At the PBEsol ΔSCF on r2SCAN+rVV10 geometries level, a surface Mo atom (bonded to H, O and 10 Mo; 1.2 Å below the adsorbate-free surface's top heavy atom) beside reacted HexSH (split into C6H13S (on Mo) and H (on Mo)) on O(2×1)/Mo(110) with threefold-hollow adsorption at θ_O = 0.5 (coverage 0.89 per nm²) (remark: its lab check passed, but had no case like this; other products may be lower) shows a binding energy of the Mo 3d5/2 photoemission line (zero at the Fermi level, calibrated using one measured line) of 228.01 eV and a XPS chemical shift of Mo 3d5/2 from the substrate component of 0.11 eV.